Calculated properties

| Formula | Space group | Case | Theory | Remark | Result | measured |
|---|---|---|---|---|---|---|
| rhombohedral B<sub>2</sub>CaGeO<sub>6</sub> | No. 148 | - | DFT (LDA) | - | wavenumber of the lowest-lying optical phonon at the Brillouin zone centre (negative if imaginary) 189.4 cm⁻¹ | - |
| Tl2PdHgCl6 | C2/m | - | r2SCAN+rVV10 | doubtful | hole effective mass m<sub>h</sub>* harmonically averaged over directions 2.092 m_e | - |
| LaScPt2Zn | I-4m2 | -3% biaxial strain in the (001) plane | PET-OMAD-S (machine-learned potential) | - | strain energy 17.32 meV/atom; mean in-plane stress σ<sub>∥</sub> (positive = tensile) -4.365 GPa | - |
| trigonal CaSn<sub>2</sub>Te<sub>3</sub> | No. 164 | - | DFT-HSE06 | - | calculated min. direct gap 0.967 eV | - |
| full-Heusler Fe<sub>2</sub>SnTi | - | - | DFT (LDA) | - | ΔH<sub>f</sub> -0.44 eV/atom | - |
| V2CN | Amm2 | - | DFT-HSE06 | - | DOS near E<sub>F</sub> (about ±0.4 eV) 0.256 states/eV per atom; isotropic shear modulus μ (Hill approximation) 152.1 GPa; polycrystalline Young's modulus (Hill) 391.1 GPa; Poisson's ratio (Hill) 0.286; aggregate compressional wave velocity V<sub>P</sub> 9.406 km/s; speed of sound (shear waves, polycrystal) 5.150 km/s | - |
| trigonal AgSSeY | No. 156 | 1 + 1 superlattice | DFT-PBEsol | - | static dielectric constant κ 15.1 | - |
| orthorhombic BaBiIn<sub>3</sub> | No. 42 | - | DFT-PBEsol | - | a 6.924 angstrom; b-axis lattice constant 6.935 angstrom; unit-cell parameter c 13.29 angstrom; volumetric mass density 7.187 g/cm3; mean nearest-neighbor separation 3.109 angstrom; average nearest-neighbor distance around Bi (CN = 5) 3.143 angstrom | - |
| tetragonal BeCd<sub>2</sub>MgTe<sub>4</sub> | No. 111 | +1.6% biaxial strain in the (001) plane, other dimensions held | DD-r2SCANH | - | calculated bandgap energy 2.61 eV | - |
| V4NbC4 | I4/m | - | DFT-r2SCAN | - | wavenumber of the lowest-lying optical phonon at the Brillouin zone centre (negative if imaginary) 147.5 cm⁻¹ | - |
| monoclinic Ba<sub>4</sub>Cl<sub>3</sub>I<sub>2</sub>Sb | No. 8 | - | r2SCAN+D3(BJ) | - | cell volume per atom 43.1 Å3/atom | - |
| rock-salt CaO | No. 225 | -3% biaxial strain in the (111) plane, other dimensions held | LDA (VWN) | - | calculated min. direct gap 3.753 eV | unstrained CaO (NaCl type, Fm-3m): smallest direct gap = 6.88 eV (single crystal, 2 K, direct gap at X point) |
| cubic HgTe | No. 216 | -1% uniaxial strain along [110] | TM | - | strain energy 0.273 meV/atom; uniaxial normal stress (compression negative) -0.277 GPa | - |
| monoclinic AgI<sub>4</sub>K<sub>2</sub>Tl | No. 10 | - | PET-OMat-S (machine-learned potential) | - | bulk modulus B<sub>0</sub> 8 GPa | - |
| rhombohedral Lu<sub>2</sub>NS | No. 160 | - | DFT-PBEsol | - | ΔH<sub>f</sub> -1.91 eV/atom | - |
| tetragonal GaInLi<sub>2</sub>Se<sub>4</sub> | No. 82 | at 3 GPa | B3LYP | - | calculated bandgap energy 3.19 eV | - |
| rhombohedral In<sub>2</sub>O<sub>6</sub>SnZn | No. 146 | +1.2% uniaxial strain along [0001] | DFT-PBEsol | without LO-TO splitting | highest-frequency Γ mode without LO–TO splitting 606 cm⁻¹ | - |
| tetragonal As<sub>5</sub>BGa<sub>4</sub> | No. 119 | +1% uniaxial strain along [100] | DFT-PBEsol | - | wavenumber of the lowest-lying optical phonon at the Brillouin zone centre (negative if imaginary) 59.32 cm⁻¹ | - |
| CGaNb<sub>2</sub> MAX phase | - | - | DFT (LDA) | - | calculated bandgap energy 0.00 eV | - |
| tetragonal InLaLi<sub>2</sub>O<sub>4</sub> | No. 121 | - | GAM | - | cell volume per atom 13.5 Å3/atom | - |
| orthorhombic Ba<sub>3</sub>CaSe<sub>4</sub> | No. 65 | - | DFT-PBEsol | - | static dielectric constant κ 15.1 | - |
| tetragonal Hf<sub>2</sub>Si | No. 140 | - | DFT (LDA) | - | ΔH<sub>f</sub> -0.79 eV/atom | formation enthalpy = -190 kJ/mol (298 K) |
| rock-salt NZr | No. 225 | -0.8% biaxial strain in the (111) plane | DFT-HSE06 | - | wavenumber of the lowest-lying optical phonon at the Brillouin zone centre (negative if imaginary) 512.5 cm⁻¹ | - |
| tetragonal CuNiRu<sub>2</sub> | No. 99 | on the lattice of Ru2PtNi | MS1 | - | calculated bandgap energy 0.00 eV | - |